First-principles data

Crystal; Symmetry; System; Method; Remark; Result
manganese copper selenide Mn₅CuSe₆; R3̄; -; PBE; not the ground state; "DOS near EF (about ±0.4 eV) 0.633 states/eV per atom; degree of spin polarisation around EF 11.92 %; max. atomic spin moment ms 3.953 μ_B"
GeSi5N8; I-4; -2% biaxial strain in the (110) plane; GLLB-SC; doubtful; hole effective mass (harmonic mean over directions) 1.438 m_e